aminated (001) facet of monoclinic HfO₂ with bridge sites occupied by NH₂ at 3.8 groups/nm² and OH at 3.8 groups/nm², reaction N-H* + RuO4 → N-RuO3(OH)* (with one of the surface's N pulled off it and onto the Ru in the product's settled form), surface cell area 1.06 nm² by r2SCAN+rVV10 (remark: the slab has a lower form) → d_TS(H–O) of the bond formed in the reaction 1.13 angstrom, d_TS(Ru–N) of the bond formed in the reaction 2.12 angstrom, d_TS(N–H) of the bond cleaved in the reaction 1.37 angstrom, lower limit on the imaginary-mode wavenumber at the TS 1751 cm-1, zero-point correction to the TS energy referenced to the separated reactants -0.17 eV
disordered RuO2 layer on Ru(0001), with 3.8 OH per nm² (a model of ruthenium's native oxide), reaction hexyne → C6H9* + H* (by C-H scission; hexyne = 3-hexyne), 1.57 nm² cell by r2SCAN+rVV10 (remark: one patch of a glass that a learned potential made) → d_TS(H–O) of the bond formed in the reaction 1.16 angstrom, d_TS(C–H) of the bond cleaved in the reaction 1.45 angstrom, lower limit on the imaginary-mode wavenumber at the TS 1393 cm-1
amorphous WO₃, OH coverage 4.1 nm⁻² (native WOx model), reaction C5H13O3Si* + H* → C5H14O3Si at a full inhibitor layer of trimethoxy(propyl)silane (bound by Si(nPr)(OMe)3 + H* → SiC5H13O2* + CH4O; 2.0 per nm²), surface cell area 1.46 nm² by r2SCAN+rVV10 (remark: one patch of a glass that a learned potential made; the reference surface relaxed to a lower form) → d_TS(H–O) of the bond formed in the reaction 1.26 angstrom, d_TS(O–H) of the bond cleaved in the reaction 1.26 angstrom, d_TS(O–W) of the bond cleaved in the reaction 2.17 angstrom, lower limit on the imaginary-mode wavenumber at the TS 1229 cm-1, ΔZPE‡ -0.12 eV